Calculated properties

We ran r2SCAN on PbSrTi2O6 [Amm2] (remark: doubtful) and found that its hole effective mass (harmonic mean over directions) is 0.992 m_e.
We ran PBEsol on HfZr2TiO8 [I-4] (uniaxial [001] strain of +3%) and found that its hole effective mass (harmonic mean over directions) is 1.578 m_e, its strain-induced change in total energy is 7.588 meV atom⁻¹ and its uniaxial stress σ (positive in tension) is 7.530 GPa.
We ran PBEsol on C [Fd-3m] (at 2 GPa) and found that its hole effective mass (harmonic mean over directions) is 0.340 m_e. Measurements on C (diamond, Fd-3m) find a hole mass of 1.1 m_e (single crystal, effective mass from Hall data, natural p-type, Hall measurements).
When CsMgBi [P4/nmm] is calculated with LDA, the hole effective mass (harmonic mean over directions) is 0.381 m_e, the G_VRH is 11.82 GPa, the modulus of elasticity (Hill average) is 29.99 GPa, the single-crystal elastic constant C11 is 47.31 GPa and the single-crystal elastic constant C12 is 7.13 GPa.
We ran PBE+U on calcium selenogallate [I-4] and found that its hole effective mass (harmonic mean over directions) is 1.036 m_e.
When a freestanding sheet of W2MoTe6 is calculated with PBEsol, the hole effective mass (harmonic mean over directions) is 0.498 m_e.
We ran r2SCAN on ScLiSTe [Pmm2] (remark: doubtful: the gap is so narrow that the bands may be inverted) and found that its hole effective mass (harmonic mean over directions) is 0.630 m_e.
We ran PBE on Sc2In3AlN6 [Cm] (biaxially strained by -3.6% in the (001) plane) and found that its hole effective mass (harmonic mean over directions) is 0.567 m_e, its strain-induced change in total energy is 33.36 meV atom⁻¹ and its average in-plane stress (tensile positive) is -12.38 GPa.
We ran WC on InGaP2 [P3m1] and found that its hole effective mass (harmonic mean over directions) is 0.194 m_e.
When Na6AsPO8 [P23] (at 5 GPa) is calculated with r2SCAN (remark: doubtful), the hole effective mass (harmonic mean over directions) is 4.305 m_e.
When NaLiY2Te4 [Cm] is calculated with r2SCAN, the hole effective mass (harmonic mean over directions) is 0.328 m_e.
We ran PBEsol on AuCuHgI4 [P222] (lattice fixed to that of AgCuHgI4) and found that its hole effective mass (harmonic mean over directions) is 0.365 m_e.
We ran r2SCAN on ZnCdSSe [Pm] and found that its hole effective mass (harmonic mean over directions) is 0.322 m_e.
When In3AlP3As [Aem2] (under uniaxial strain of +1% in the [010] direction, other dimensions fixed) is calculated with PBEsol, the hole effective mass (harmonic mean over directions) is 0.155 m_e, the strain-induced change in total energy is 0.741 meV atom⁻¹ and the uniaxial stress σ (positive in tension) is 1.195 GPa.
We ran PBEsol on KNaO8I2 [R-3m] (remark: doubtful) and found that its hole effective mass (harmonic mean over directions) is 4.074 m_e.
When hafnium titanate [Pmmn] (at 20 gigapascals) is calculated with PBE (remark: doubtful), the hole effective mass (harmonic mean over directions) is 1.097 m_e.
When W2MoO9 [Cmmm] (biaxially strained by +1.2% in the (001) plane) is calculated with PBEsol (remark: doubtful: the gap is so narrow that the bands may be inverted), the hole effective mass (harmonic mean over directions) is 1.868 m_e.
When HfZr2O6 [I4/mmm] (at 3 gigapascals) is calculated with PBE (remark: doubtful), the hole effective mass (harmonic mean over directions) is 0.714 m_e.
We ran PBEsol on Ba3ZrTi2O9 [P-3m1] (+1.5% [0001]/[1-100] shear strain) (remark: doubtful) and found that its hole effective mass (harmonic mean over directions) is 1.174 m_e.
When ScIn2GaN4 [Cm] (at 5 GPa) is calculated with PBEsol (remark: doubtful), the hole effective mass (harmonic mean over directions) is 1.214 m_e.
When WMo3S7Se [P3m1] (biaxially strained by -1% in the (0001) plane) is calculated with r²SCAN+rVV10, the hole effective mass (harmonic mean over directions) is 1.140 m_e, the strain-induced change in total energy is 3.333 meV atom⁻¹ and the average in-plane stress (tensile positive) is -2.953 GPa.
When demicheleite-(Br) (bismuth sulfobromide) (uniaxial [010] strain of +3.6%) is calculated with PBE+D3(BJ) (remark: doubtful), the hole effective mass (harmonic mean over directions) is 1.344 m_e.
When Na3AlGeSe [Ima2] is calculated with PBEsol, the hole effective mass (harmonic mean over directions) is 1.103 m_e.
We ran PBE+D3 on Zn3Bi2S2Cl8 [C2/m] and found that its hole effective mass (harmonic mean over directions) is 1.586 m_e, its G_VRH is 13.84 GPa, its modulus of elasticity (Hill average) is 36.39 GPa and its Poisson's ratio (Hill) is 0.315.
We ran LDA on AlBN2 [R3] and found that its hole effective mass (harmonic mean over directions) is 1.397 m_e.
We ran vdW-DF on magnesium metastannate [P4mm] (lattice fixed to that of MgGeO3) (remark: doubtful) and found that its hole effective mass (harmonic mean over directions) is 1.191 m_e.
We ran PBE on SrCaMoWO8 [I-4] (biaxially strained by +1% in the (001) plane) (remark: doubtful) and found that its hole effective mass (harmonic mean over directions) is 2.563 m_e.
When monoclinic GaAlO3 [C2/m] is calculated with PBE, the hole effective mass (harmonic mean over directions) is 4.022 m_e.
When monoclinic ferroelectric SnPS3 is calculated with rVV10, the hole effective mass (harmonic mean over directions) is 0.743 m_e.
When low quartz (silica) (uniaxial [0001] strain of +2%) is calculated with PW91 (remark: doubtful), the hole effective mass (harmonic mean over directions) is 3.620 m_e.
We ran PBE on SrSnO2 [R3m] and found that its hole effective mass (harmonic mean over directions) is 1.375 m_e.
When Sr2ZrHfO6 [Amm2] is calculated with vdW-DF (remark: doubtful), the hole effective mass (harmonic mean over directions) is 1.418 m_e.